First-principles data

When La1 Ni2 P2 (I4/mmm) is calculated with DFT-r2SCAN, the theoretical density is 6.60 g cm⁻³, the decomposition energy (negative if stable) is 14 meV per atom, the cohesion energy is 5.06 eV per atom and the electronic density of states at the Fermi level N(EF) is 0.61 per eV per atom.
We ran DFT-r2SCAN on monoclinic Nb12O29 and found that its shear modulus μ is 63 GPa and its E-modulus is 168 GPa.
We ran RPBE on the (0001) surface of TbPt2Cu3 (P6/mmm) and found that its DFT-RPBE CO adsorption energy is -1.22 eV.
When Y2 Zn3 (Immm) is calculated with r²SCAN+rVV10, the shear modulus μ is 34 GPa and the E-modulus is 88 GPa.
We ran r²SCAN+U on Ge1 Ni1 O2 (P21) and found that its maximum local moment m_max is 1.54 Bohr magnetons, its magnetization is 0.00 T and its energy gain of the FM state over the most stable alternative spin configuration is -33 meV per magnetic atom.
We ran DFT-r2SCAN on Ag1 Hf2 N1 (P63/mmc) and found that its enthalpy of formation is -0.93 eV per atom.
We ran HSE06, as a correction to r²SCAN+rVV10 on the (110) facet of Ag1 Al1 Cd2 Te4 (I-42m) and found that its ionization potential from the HSE06 hybrid functional is 5.73 eV and its HSE06 electron affinity is 3.91 eV.
When the (100) surface of CoNiSi (Pnma) is calculated with DFT-r2SCAN, the surface energy per unit area is 2.12 J/m^2.